## NiAg2Al (space group F-43m), at the lattice parameters of NiCu2Al
PBE results
density of electronic states g(E) within roughly 0.2 eV on either side of the Fermi level: 0.324 states/eV per atom
mean carrier speed at the Fermi energy: 10.13 10⁵ m/s
max. atomic spin moment m_s: 0.000 Bohr magnetons

## IrCuGa2 (space group P4/mmm)
PET-OMAD-S (machine-learned potential) results
remark: without LO-TO splitting
highest optical phonon frequency at Γ: 233 cm⁻¹